First-principles data

Compound, Symmetry, Case, Functional, Remark, Result
α-Al2O3, R-3c, "zinc-hydrogen pair (Zn_Al–H_i), charge 0, atom: O with 3 Al at 1.82 to 1.88 Å and 1 Zn at 2.28 Å, 2.3 Å from the defect", r²SCAN ΔSCF, such values missed their lab check, O 1s core-level shift (CLS) referenced to the ideal bulk crystal -0.49 eV; O 1s initial-state CLS vs. defect-free bulk -0.42 eV; core-hole screening component of the oxygen 1s XPS chemical shift vs. the defect-free crystal -0.07 eV
monoclinic ZrO2, P21/c, "Rh on Zr's site, net spin 1 μB at charge 0 and 0 μB at charge -1", r2SCAN meta-GGA, the host also self-traps holes; such values missed their lab check, emission bandwidth at 0 K for hole capture by a center of charge -1 0.46 eV
gas-phase dissociative ionization e⁻ + AlMe3(C2H4) → AlMe2(C2H4)⁺ + CH3 + 2 e⁻, -, -, ωB97M-V//ωB97X-D3(BJ), not checked against measurements, 0 K thermochemical threshold energy 8.92 eV
"a-InGaZnO4 (low density, 4.75 g/cc)", -, "Zn atom (bonded to 4 O; 2.47 Å from the defect) at interstitial H (charge +1; as a hydroxyl; nearest metals Zn at 2.5 Å, In at 2.6 Å, Zn at 2.6 Å, In at 2.8 Å and In at 3.0 Å)", LAK on r²SCAN geometries, such values missed their lab check; a learned potential made the glass, ⁶⁷Zn quadrupole coupling C_Q (eQV_zz/h) -23.9 MHz
the aqueous oxidation of the Si-H bond of Si(SiH3)(PH2)(OH)-H (a cluster model of silicon with phosphorus) by HO2⁻, -, "3 further explicit waters, etchant at 1 mol/L, multistep oxidation", r²SCAN-D4/SMD//B3LYP-D4, this method missed its lab check; the change with temperature is unreliable, lg(k/s⁻¹) per bond from Eyring theory at 80 °C and c(etchant) = 1 mol/L 8.5
reaction dmap* → CH3N(CH3)CH2C(CH3)O* + H* on Ni/Si-terminated NiSi(111), -, dmap: 1-dimethylamino-2-propoxide, optB88-vdW//rev-vdW-DF2, the same calculation in rev-vdW-DF2 missed its lab check, "E_TS − E_IS, with the adsorbed reactant as initial state 1.51 eV"
the gas-phase dissociation GeMe3(OMe) → GeMe2(OMe) + CH3, -, -, PBE0-D3(BJ)//ωB97X-D3(BJ), not checked against measurements, BDE at 0 K 3.31 eV
short-circuited MoN(0001)/AlN(0001)/MoN(0001) capacitor with a wurtzite film and Mo-terminated electrodes, -, "8 cation layers thick, NiAs-type MoN strained to match the film, abrupt interfaces, single domain", r²SCAN+rVV10, not checked against measurements, "normal component of the zero-field polarization for the geometry of the film's central layers, measured from the centrosymmetric layered hexagonal structure 136.8 μC cm⁻²; mid-film electric displacement 138.4 μC cm⁻²; out-of-plane strain ε_33 at the film's midplane (reference: bulk at the same in-plane lattice) 0.2 %; bulk value of the average out-of-plane cation–anion polar shift 0.59 Å"